WSb2S [C2/m], (010) facet, 6.4 Å thick | GGA-PBEsol | calculated electronic band gap: 0.0 eV
CoPt2Ni3 [Cm], (010) facet, 6.6 Å thick | GGA-PBEsol | work function φ: 4.8 eV
MoTlOI4 [C2], sheet, number of layers: 2 | HISS (remark: not the ground state) | calculated electronic band gap: 1.5 eV
LiLa2O3H [Immm], (010) surface, 7.5 Å film | r²SCAN | E_vac − E_VBM: 4.5 eV
SrSiVBiO8 [P3] | r²SCAN (remark: doubtful: the cell is unstable against strain in DFT) | bulk modulus K: 52 GPa
Tl2ZnF4 [I4/mmm], (100) surface, 6.2 Å film | DFT-LDA | EA: 3.4 eV
2H-molybdenum diselenide, substitutional vanadium impurity at the Mo site, doped with 25% vanadium | r2SCAN+D3(BJ) | calculated energy of the lowest unoccupied state relative to the highest occupied state: 0.018 eV
Pb3Sn2Se5 [Immm] | r²SCAN | average volume per atom: 29 Å³/atom
Ti5Ir3 [P4/mmm], Mg substituting for Ti (site 3 of 3), 1 in 20 | HSE | ΔE_sub: 1.6 eV
MnRh2Al3 [P4/mmm], (101) facet, 11.2 Å thick | r²SCAN | net magnetic moment μ: 0.5 μ_B/atom
VPd [P4/nmm], (001) facet, 11.9 Å thick | HISS (remark: doubtful: it includes the strain energy of another functional's geometry) | surface energy γ: 1.8 J/m^2
Zn2SnSe4 [I-42m], neutral V_Se center, 35-atom host supercell, chemical potentials taken from the elemental phases | r2SCAN+rVV10 (remark: doubtful: it includes the strain energy of another functional's geometry) | formation energy: 2.0 eV
URu2Si2 [I4/mmm] | HISS (remark: not the ground state) | net magnetic moment μ: 0.4 μ_B/atom
MnPd4Cu3Ni [Fmm2] | r²SCAN | net magnetic moment μ: 0.6 μ_B/atom
ferroelectric lithium tantalate [R3c], Ga_Ta center, doped with 25% gallium | GGA-PBEsol | M_tot per cell: 2 μB | maximum local spin moment: 0.530 μB
dinickel boride (Ni2B) [I4/mcm], Rh_Ni center, substituted fraction x = 1/16 | r2SCAN+rVV10 | ΔE_sub: 0.3 eV
NbV3O10 [Pm] | HISS | calculated largest eigenvalue gap in the neighborhood of the Fermi level: 3.976 eV | calculated energy of the lowest unoccupied state relative to the highest occupied state: 3.976 eV | isotropic shear modulus μ (Hill approximation): 43.10 GPa | Young's modulus (Voigt–Reuss–Hill average): 110.5 GPa | Poisson's ratio ν_H in the Hill approximation: 0.282
SrPt2GaAl [I-4m2], (100) surface, 4.2 Å film | HSE (remark: doubtful: it includes the strain energy of another functional's geometry) | surface energy γ: 1.1 J/m^2
MgMnPd6 [I4mm], (100) surface, 9.7 Å film | r²SCAN | work function φ: 4.7 eV
Cd2P3I [C2/c], (010) facet, 13.9 Å thick | optB86b-vdW | E_vac − E_VBM: 4.7 eV
SrMgNiGa [R3m], Ba_Sr center, substituted fraction x = 1/8 | GAM (remark: doubtful: it includes the strain energy of another functional's geometry) | ΔE_sub: 0.1 eV
Co2Cu2Al [I4/mmm] | GGA-PBEsol | average volume per atom: 11 Å³/atom
La4AgIn [P4/mmm], (110) facet, 11.1 Å thick | HSEsol | density of electronic states g(E) within roughly 0.2 eV on either side of the Fermi level: 0.878 states/eV per atom
RuNiCu2Al4 [Amm2] | GGA-PBEsol | density of electronic states g(E) within roughly 0.4 eV on either side of the Fermi level: 0.319 states/eV per atom